First-principles data

| Compound | Functional | Remark | Thermochemical threshold energy at 0 K [eV] |
|---|---|---|---|
| e + Te(CF3)2 → CF3 + Te(CF3)+ + 2e (dissociative ionization, gas phase) | B2GP-PLYP-D3(BJ)//ωB97X-D3(BJ) | not checked against measurements | 11.28 |
| gas-phase dissociative electron attachment e⁻ + SeH(NEtMe) → Se(NEtMe) + H⁻ | CCSD(T)//ωB97X-D3(BJ) | not checked against measurements | 2.04 |
| gas-phase dissociative electron attachment e⁻ + InMe2(iBu) → InMe(iBu) + CH3⁻ | B2GP-PLYP-D3(BJ)//ωB97X-D3(BJ) | not checked against measurements | 2.69 |
| gas-phase dissociative ionization e⁻ + WCp(CO)2 → WCp(CO)⁺ + CO + 2 e⁻ | r2SCAN-D4//ωB97X-D3(BJ) | not checked against measurements; a ground state's spin is unsure | 9.28 |
| HfCl(OH)2⁺ + Cl + 2e⁻ channel in electron ionization of gaseous HfCl2(OH)2 | r2SCAN-D4//ωB97X-D3(BJ) | not checked against measurements | 12.23 |
| the gas-phase dissociative electron attachment e⁻ + SeOCl → SeCl⁻ + O | CCSD(T)//ωB97X-D3(BJ) | not checked against measurements | 1.49 |
| gas-phase ion-pair formation e⁻ + GeEt3 → GeEt2⁻ + C2H5⁺ + e⁻ | ωB97M-V//ωB97X-D3(BJ) | not checked against measurements | 9.30 |
| gas-phase dissociative electron attachment e⁻ + PCl2(OtBu) → PCl2⁻ + OtBu | ωB97M-V//ωB97X-D3(BJ) | not checked against measurements | 2.10 |
| the gas-phase dissociative ionization e⁻ + AlFCl2 → AlCl2 + F⁺ + 2 e⁻ | ωB97M-V//ωB97X-D3(BJ) | not checked against measurements | 24.05 |
| the gas-phase dissociative electron attachment e⁻ + Co(CO)2(NO)(PH3) → Co(CO)2(NO)⁻ + PH3 | r2SCAN-D4//ωB97X-D3(BJ) | not checked against measurements | -0.47 |
| dissociative electron attachment to gas-phase HfH2Cl2 yielding HfHCl2⁻ + H | r2SCAN-D4//ωB97X-D3(BJ) | not checked against measurements | 2.16 |
| SnCl3⁻ + SiH3O channel of dissociative attachment to SnCl3(OSiH3) in the gas phase | r2SCAN-D4//ωB97X-D3(BJ) | not checked against measurements | -0.44 |
| gas-phase dissociative ionization e⁻ + aniline → Ph⁺ + NH2 + 2 e⁻ | PBE0-D3(BJ)//ωB97X-D3(BJ) | - | 12.65 |
| the gas-phase dissociative electron attachment e⁻ + ZrF4(CO) → ZrF3(CO)⁻ + F | ωB97M-V//ωB97X-D3(BJ) | not checked against measurements | 4.92 |
| NiI⁺ + I + 2e⁻ channel in electron ionization of gaseous NiI2 | B2GP-PLYP-D3(BJ)//ωB97X-D3(BJ) | not checked against measurements; includes a large, rough spin-orbit shift; a ground state's spin is unsure; an electronic state is unsure | 11.14 |
| gas-phase EI fragmentation pathway PF5 + e⁻ → PF4 + F⁺ + 2e⁻ | B2GP-PLYP-D3(BJ)//ωB97X-D3(BJ) | not checked against measurements | 22.88 |